Computed values

compound & space group & case & method & z − z$_{bulk}$ (z along the outward surface normal) [Å] & magnitude of the lateral shift from the unrelaxed bulk position [Å] & Bader effective charge Q [e] & closest O-Zr contact [Å] \\
\hline
BaZrO3 & Pm-3m & (110) surface, cubic perovskite structure, 17.8 Å slab, relaxed in the 1×1 cell, a cut that shares one atomic plane's atoms between the two sides, with O outermost on both sides, for the O atom 2.35 Å below the outermost atom & r2SCAN & 0.16 & 0.20 & -1.41 & 2.068 \\